Cu3 Na1 O4 (space group #223) by r²SCAN → density 5.84 g/cm³, energy above competing phases 37 meV/atom, cohesive energy 3.94 eV/atom, states at Fermi level 0.29 per eV per atom
Ag4 Mg5 Na6 O20 Si5 (space group #7) by r²SCAN+rVV10 → density 3.80 g/cm³, energy above competing phases 28 meV/atom, cohesive energy 5.15 eV/atom
As5 Fe4 Na5 O24 Se1 (space group #120) by r²SCAN+rVV10 → density 4.32 g/cm³, energy above competing phases 11 meV/atom, cohesive energy 4.49 eV/atom
Mn1 N8 Pa1 U3 (space group #107) by r²SCAN → density 11.58 g/cm³, energy above competing phases 36 meV/atom, cohesive energy 6.47 eV/atom
Au2 Rh3 Sc1 (space group #164) by r²SCAN → density 13.14 g/cm³, energy above competing phases 76 meV/atom, cohesive energy 4.94 eV/atom, states at Fermi level 0.70 per eV per atom
As3 Be2 Sb1 Si2 (space group #1) by r²SCAN → density 4.31 g/cm³, energy above competing phases 30 meV/atom, cohesive energy 3.70 eV/atom
N27 Na8 Zr18 (space group #164) by r²SCAN → density 5.22 g/cm³, energy above competing phases 40 meV/atom, cohesive energy 6.10 eV/atom, states at Fermi level 0.25 per eV per atom
Ti4GaC2 (space group R-3m) by r²SCAN → density 4.58 g/cm³, energy above competing phases 266 meV/atom, cohesive energy 5.83 eV/atom, states at Fermi level 0.62 per eV per atom